Simulation summary

Crystal & Space group & Case & Method & Remark & Result \\
\hline
antipolar orthorhombic (Pbca) ZrO2 with Sr on 9.38% of the cation sites and compensating vacancies on 4.69% of the O sites & - & stress-free, one quasi-random Zr29Sr3O61 cell & r2SCAN+rVV10 & - & mean net Bader charge of Sr 1.60 e; mean net Bader charge of Zr 2.67 e; mean net Bader charge of O -1.35 e \\
Si0.5Ge0.5(100)-(2×1), with one H on each dimer atom & - & C atom (in CH3; bonded to 3 H, and to Si of the surface) of reacted AlMe3 (split into C2H6Al (on Ge) and CH3 (on Si)), coverage 0.82 per nm² & HSE06 ΔSCF on r2SCAN+rVV10 geometries & not checked against measurements; one random arrangement of the alloy; other products may be lower & C 1s XPS chemical shift vs. gas-phase Al(CH3)3 (its C bonded to 3 H and Al) -0.64 eV \\
the aqueous cleavage of the Si-Cl bond of SiH3-Cl by HF2⁻ & - & 3 further explicit waters, etchant at 1 mol/L, associative path & ωB97M-V/SMD//B3LYP-D4 & this method missed its lab check; rough, as its top isn't a saddle & electronic part (gas phase) of the Gibbs activation barrier at 25 °C -48.1 kJ/mol; continuum solvation component of the Gibbs free energy barrier at 25 °C 30.6 kJ/mol; vibrational zero-point term in the activation Gibbs energy at T = 25 °C 2.2 kJ/mol; ΔH‡_thermal (25 °C, excl. ZPE) 3.4 kJ/mol; −TΔS‡ at 25 °C 36.5 kJ/mol \\
AlB2-type NbB2 & P6/mmm & - & TASK & not checked against measurements & ballistic conductance per unit area across the (0001) plane 1.26 ×10¹⁵ S/m²; ballistic conductance per unit area across the (10-10) plane 1.21 ×10¹⁵ S/m²; ballistic conductance per unit area across the (11-20) plane 1.22 ×10¹⁵ S/m²; ballistic conductance per unit area across the (10-11) plane 1.22 ×10¹⁵ S/m²; ⟨G/A⟩ in the ballistic limit, averaged over all plane normals 1.23 ×10¹⁵ S/m² \\
HfCp2Cl2 adsorbed on Ru(0001), with a quarter layer of O in hcp hollows (2×2) & - & coverage 0.99 per nm², intact & rev-vdW-DF2 & - & length of the shortest adsorbate-to-surface Hf-O bond 2.15 Å \\
tetragonal GeO$_{2}$ & - & Si$_{\mathrm{Ge}}$, charge q = 0, n$_{def}$ = 1×10²⁰ cm⁻³ & PBEsol (partly with r2SCAN force constants) + T-matrix and Boltzmann transport & the same calculation in r2SCAN missed its lab check & average phonon-defect scattering rate at 1.5 THz due to the mass difference only 0.068 ns⁻¹; average phonon-defect scattering rate at 2 THz due to the mass difference only 0.21 ns⁻¹; average phonon-defect scattering rate at 3 THz due to the mass difference only 1.1 ns⁻¹; average phonon-defect scattering rate at 4 THz due to the mass difference only 4.8 ns⁻¹; average phonon-defect scattering rate at 6 THz due to the mass difference only 28 ns⁻¹; average phonon-defect scattering rate at 8 THz due to the mass difference only 36 ns⁻¹ \\
organosilicate glass (SiCOH) with CH3/Si = 1 (Si$_{22}$C$_{22}$O$_{33}$H$_{66}$ model) & - & reaction Si-CH3 + HCl → Si-Cl + CH4 of one molecule with one Si-CH3 bond, representative scissile bond of 1.84 Å, attacked Si center bearing 3 O and 1 C, departing C bearing 3 H and 1 Si, angled 109°, 112° and 112° from that bond & PBE0-D3(BJ) on r2SCAN+rVV10 geometries & not checked against measurements; the glass is a bond-switching model & pre-reactive complex energy relative to the separated reactants (free molecule and empty glass) -0.48 eV \\
scission of surface-bound CH$_{3}$CH into surface-bound CH$_{3}$ and CH on Ir(111) & - & - & RPBE//rev-vdW-DF2 & not checked against measurements & energy of reaction with all species adsorbed separately -0.43 eV \\
ZrO$_{2}$ & Pca2$_{1}$, orthorhombic & N$_{\mathrm{i}}$ & DD-RSH-CAM & a lower state may be missing; this method missed its lab check on levels & no-phonon line energy for hole trapping by the defect in charge state -1 3.58 eV; lattice reorganization energy λ (h⁺ capture, initial q = -1) 1.33 eV; average vibrational quantum for hole capture by a center of charge -1 81 meV; lower bound on the Huang–Rhys factor S for hole capture in charge state -1 16.5; classical barrier height E$_{b}$ for nonradiative h⁺ capture at q = -1 0.96 eV; free-to-bound emission peak (radiative hole capture, initial q = -1) 2.25 eV \\
bare Cu(111) & - & tetrakis(dimethylamido)hafnium adsorbed on a full inhibitor layer of 1-hexyne (bound by BuCCH → C6H9* + ½ H2; 6.1 per nm²), 1.48 nm² cell & optB88-vdW//r2SCAN+rVV10 & not checked against measurements & energy of molecular adsorption, with negative values meaning bound -0.65 eV \\
a free-standing (111) film of 5 cation layers cut from polar orthorhombic (Pca21) Hf0.5Zr0.5O2 & - & polar axis c, Hf and Zr in alternate planes, at -3% biaxial strain, bare, faces named by its polarization as cut & r2SCAN+rVV10 & not checked against measurements; the film left that phase as it relaxed, and what it became depends on the search & excess normal force per unit width per face along the 6.93 Å cell edge (positive in tension) 9.36 N/m; surface excess stress per side of the slab, at right angles to the 6.93 Å cell axis (negative if compressive) 14.11 N/m; per-face excess shear stress magnitude along the 6.93 Å cell vector 0.60 N/m \\
asymmetric (0 0 -1)/(0 2 -3) interface between FeB-type TiSi grains misoriented by 42° & - & - & RPBE & not checked against measurements & GBE 1.39 J/m² \\
non-crystalline In-Zn oxide of metal composition In:Zn = 2:1 & - & O atom (bonded to 2 In and 2 Zn at 2.05 to 2.13 Å), quenched, defect-free, sample ID 1 & r²SCAN & such values missed their lab check; a learned potential made the glass; the sign means little, as η is near 1 & ¹⁷O NMR quadrupolar coupling parameter C_Q 2.72 MHz; asymmetry parameter η of the electric field gradient tensor 0.90 \\
a-Si$_{3}$N$_{4}$ surface at coverages of 4.3 nm⁻² for NH$_{2}$ and 4.3 nm⁻² for NH & - & etch step (*N)2(*NH)SiF + HF(g) → (*N)2SiF2 + *NH2 (HF breaking the Si-N back bond (to *NH)), cleavage of the 1.70 Å bond of the Si initially coordinated by F at 1.61 Å and N at 1.70, 1.78 and 1.82 Å, cell area 1.16 nm² & RPBE//r2SCAN+rVV10 & not checked against measurements; one patch of a glass that a learned potential made; one site of one small amorphous model; the surface is metastable, as it has a lower form & adsorption energy E$_{ads}$ before reaction (negative = exothermic) -0.25 eV \\
amorphous indium gallium zinc oxide with an atomic ratio of In:Ga:Zn = 10:1:1 & - & In atom (with a share of the trapped electrons; neighbours O at 2.12, 2.19, 2.20, 2.23 and 2.29 Å; nearest metal Zn at 3.06 Å; 2.15 Å from the defect) at an O vacancy (charge 0; the missing O was bonded to 2 In and 1 Ga; nearest metals Ga at 1.8 Å, In at 2.1 Å, In at 2.6 Å, In at 3.1 Å and In at 3.2 Å) & HSE06 ΔSCF on r2SCAN geometries & not checked against measurements; a learned potential made the glass; it may ionize in a larger cell & In 3d core-level shift (CLS) from the mean In binding energy in the pristine film -0.47 eV \\
amorphous SiO$_{2}$ surface at a coverage of 4.1 Si-CH$_{3}$ groups per nm² & - & surface C atom (bonded to 3 H, and to C of the adsorbate; 1.4 Å above the adsorbate-free surface's top heavy atom) beside reacted acetone (turned into C4H9O (with CH3 from the slab, on Si)), 0.69 nm⁻² coverage & r2SCAN on r2SCAN+rVV10 geometries & one small patch, and a learned potential made the glass; other products may be lower & ground-state partial charge on C from Bader analysis 0.04 e; Q$_{Bader}$ of C (final state, incl. core-hole charge) -1.10 e \\
a-HfO$_{2}$ & - & reaction Hf-O + H2O → Hf-OH + H-O of one molecule with one Hf-O bond, bond with min. E$_{TS}$ among those tested & PBE0-D3(BJ) on r2SCAN+rVV10 geometries & barely checked against measurements; a learned potential made the glass; probably about 0.2 eV too low, to judge by coupled cluster on molecules; the search is unsure in glasses with a metal; the molecule may have easier ways to react; the attacked bond doesn't fully break & E$_{act}$ with respect to the molecule's most favorable state next to the bond 0.20 eV \\
wurtzite GaN & P63mc & vacancy of Ga next to interstitial H, net spin 2 μB at charge 0 and 1 μB at charge -1 & r²SCAN & the spin is unsure; this method missed its lab check & (0/-1) level relative to the valence band maximum 0.86 eV; (0/-1) level's depth below the conduction band minimum 1.51 eV \\
O interstitial in an Pt(111)-electroded amorphous HfO$_{2}$ stack & - & in the electrode, 2.9 Å from interface 1, 9.9×10¹³ cm⁻² & r²SCAN & one site in one model & nearest-neighbor distance of the O atom, to Pt 2 Å; QTAIM atomic charge of O -0.81 e \\
gas-phase reaction Fe(guan)3 → Fe(guan)2 + guan & - & guan: N,N'-diisopropyl-2-dimethylamidoguanidinato & a collision-limit estimate on ωB97M(2)//PBE0-D3(BJ) & not checked against measurements; a ground state's spin is unsure & maximum possible log10 k∞ at 200 °C, k∞ in s⁻¹ 4.7; maximum possible log10 k∞ at 300 °C, k∞ in s⁻¹ 7.8; maximum possible log10 k∞ at 400 °C, k∞ in s⁻¹ 10.0 \\
Ca$_{2}$MgPt$_{2}$ & Immm, orthorhombic & structure optimized with r2SCAN, axes chosen so that c > b > a & r2SCAN with spin–orbit coupling + Boltzmann transport with a constant mean free path & not checked against measurements & transverse ordinary magnetoresistance Δρ/ρ$_{0}$ (three-axis mean, B × mean free path = 100 T·nm) 0.82 %; transverse ordinary magnetoresistance Δρ/ρ$_{0}$ (three-axis mean, B × mean free path = 1000 T·nm) 28 %; longitudinal orbital magnetoresistance Δρ/ρ at Bℓ = 100 T nm, averaged over three axes 0.27 %; longitudinal orbital magnetoresistance Δρ/ρ at Bℓ = 1000 T nm, averaged over three axes 8.0 % \\
amorphous Al2O3 with 7.2 F per nm² & - & ligand transfer F* + SiCl3(CH3) → Cl* + SiFCl2(CH3), which hands Cl to a top Al atom (originally bonded to 2 O and 2 F), 1.11 nm² cell & transition-state theory on rev-vdW-DF2//r2SCAN+rVV10 & r2SCAN+rVV10 missed its lab check on barriers; one patch of a glass that a learned potential made; the barrier may be largely the molecule's release from another site; the surface is metastable, as it has a lower form & common logarithm of the reaction frequency per free site in s⁻¹ at 150 °C, gas supplied at 1 Torr -1.6; common logarithm of the reaction frequency per free site in s⁻¹ at 250 °C, gas supplied at 1 Torr -1.3; common logarithm of the reaction frequency per free site in s⁻¹ at 350 °C, gas supplied at 1 Torr -1.0; log10 of the kinetic constant in s⁻¹ for the adsorbed molecule passing over the barrier at 150 °C 3.6; log10 of the kinetic constant in s⁻¹ for the adsorbed molecule passing over the barrier at 250 °C 5.1; log10 of the kinetic constant in s⁻¹ for the adsorbed molecule passing over the barrier at 350 °C 6.2 \\
*CH$_{2}$N → *HCN + *H on NbSi$_{2}$(10-12) (Si-terminated) & - & - & harmonic transition-state theory on r2SCAN+rVV10//rev-vdW-DF2 & the same calculation in rev-vdW-DF2 missed its lab check on barriers & log10 k$_{b}$ (s⁻¹ per site, unit coverages) at 300 °C 2.0 \\
H-covered Si(111) & - & reaction SiH4(g) + H* → SiH3* + H2(g) (exchange with a surface group; the molecule's Si atom gives one of its own H atoms to the leaving group, and takes the surface's) at a surface Si atom, 1.15 nm² cell & RPBE//r2SCAN+rVV10 & not checked against measurements & E$_{ads}$ before reaction (negative = bound) 0.09 eV; energy change on going from the separated reactants to the separated products 0.05 eV; reaction energy to the adsorbed product state, referenced to the separated reactants, before desorption 0.05 eV; desorption energy of the gaseous product 0.00 eV \\
Ge & Fd-3m, cubic & (111) equi-biaxial tensile straining with free Poisson relaxation perpendicular to the plane & r²SCAN & - & average biaxial true stress at 0.8% equibiaxial strain 1.36 GPa; average biaxial true stress at 2% equibiaxial strain 3.21 GPa; average biaxial true stress at 4% equibiaxial strain 5.79 GPa; average biaxial true stress at 6% equibiaxial strain 7.75 GPa; average biaxial true stress at 8% equibiaxial strain 9.33 GPa; average biaxial true stress at 10% equibiaxial strain 10.6 GPa \\
the gas-phase ion-pair formation e⁻ + SiMe3Br → SiMe3⁺ + Br⁻ + e⁻ & - & - & CCSD(T)//ωB97X-D3(BJ) & not checked against measurements & minimum energy thermochemically required for the reaction at 0 K 7.30 eV \\
transition state of the gas-phase reaction Ti(N(CH3)2)4 + cyclo[CH2SiH2CH2SiH2] → Ti(CH2SiH2CH2SiH2N(CH3)2)(N(CH3)2)3 & - & singlet path; second reactant: a molecular model of a carbosilane ring of two Si; surface modeled: a low-k organosilicate & ωB97X-D3(BJ) & another of the model's groups binds in the highest saddle, which may lie too low & length of the Ti-N bond being cleaved 2.18 Å; breaking-bond Ti-N MBO 0.40; length of the Si-C bond being cleaved 2.13 Å; breaking-bond Si-C MBO 0.62; incipient Ti–C bond distance 2.49 Å; Mayer bond order of the forming Ti-C bond 0.39 \\
F_O in amorphous In-Zn oxide (In:Zn = 5:1) & - & charge +1, as a fluoride ion, with F bonded to Zn at 2.21 Å, In at 2.36 Å, In at 2.43 Å, In at 2.62 Å & r²SCAN & a learned potential made the glass & highest harmonic wavenumber of the defect with the host atoms frozen 287 cm⁻¹; Bader charge of that F -0.82 e \\
amorphous indium gallium zinc oxide with an atomic ratio of In:Ga:Zn = 1:1:2 & - & In atom (bonded to 5 O; 3.43 Å from the defect) at interstitial H (charge +1; as a hydroxyl; nearest metals Zn at 2.4 Å, Zn at 2.6 Å, Zn at 2.9 Å, In at 2.9 Å and In at 3.4 Å) & LAK on r2SCAN geometries & such values missed their lab check, which had only other elements; a learned potential made the glass & C_Q(¹¹⁵In) 264 MHz \\
YAg$_{2}$ & I4/mmm, tetragonal & cell and coordinates from the r²SCAN meta-GGA & r2SCAN + Boltzmann transport with a constant mean free path & this method missed its lab check & ordinary R$_{H}$ at 295 K (H ∥ a, low-field limit, negative if electron-like) -3.04 ×10⁻¹⁰ m³/C; low-field ordinary R$_{H}$ (295 K, H ∥ c) 3.31 ×10⁻¹⁰ m³/C; ordinary R$_{H}$ at 295 K (low-field limit, directional average, negative if electron-like) -0.927 ×10⁻¹⁰ m³/C \\
anatase TiO$_{2}$ with 1 Ti replaced by Hf in a supercell of 8 formula units & - & (001) layer biaxially strained by -2%, P-4 space group & HSE06 on r2SCAN+rVV10 geometries & not checked against measurements & calculated VBM–CBM gap 3.93 eV \\
periclase (MgO) & - & C$_{\mathrm{O}}$, charge -1, spin 1/2, about D3d symmetry, nucleus: O with 6 Mg at 2.10 to 2.11 Å, 5.95 Å from the atom with the most spin, mean of 6 alike & HSE06 & - & oxygen-17 hyperfine interaction tensor eigenvalue closest to zero -0.20 MHz; ¹⁷O principal hyperfine coupling constant (middle by magnitude) -0.23 MHz; largest-magnitude principal value of the ¹⁷O hyperfine tensor -0.75 MHz; A$_{iso}$^core(¹⁷O) 0.10 MHz \\